Simulation summary

crystal	symmetry	case	functional	result
Sc3RuCoGa4	P-6	-	optPBE-vdW	atomic volume 17 Å³ per atom
RhCuSe4	P2/m	-	PBEsol	atomic volume 19 Å³ per atom
Ca3Mg2Ag	P4/mmm	-	LAK	near-Fermi-level density of states (DOS, window half-width ≈ 0.4 eV) 0.708 states/eV per atom
(100)-oriented Mg2Pd3As2 surface	C2/m	9.5-Å-thick slab	HSE06	E_vac − E_F 4.6 eV